Simulation summary

According to r²SCAN+rVV10, the (102) surface of tetragonal CsPb2Cl5 in I4/mcm has a surface formation energy of 0.29 J m-2. According to r²SCAN+rVV10, the (111) surface of Hf2RuOs in Fm-3m, no. 225 has a surface formation energy of 3.27 J m-2. According to DFT-r2SCAN, the (100) surface of FePd7 in Fm-3m has a surface formation energy of 1.77 J m-2. According to r²SCAN+rVV10, the (11-22) surface of Pd2BiSb in P-6m2, no. 187 has a surface formation energy of 0.96 J m-2. According to DFT-r2SCAN, the (110) surface of BeHgSi2P4 in I-4, no. 82 has a surface formation energy of 0.89 J m-2. At the DFT-r2SCAN level, the (103) surface of Ta2V3Si3 in I4cm, no. 108 shows a surface formation energy of 2.83 J m-2. At the DFT-r2SCAN level, the (111) surface of Tl4Nb4O13 in F-43m, no. 216 shows a surface formation energy of 0.67 J m-2. At the DFT-r2SCAN level, the (101) surface of TiVC in I-42d, no. 122 shows a surface formation energy of 2.72 J m-2.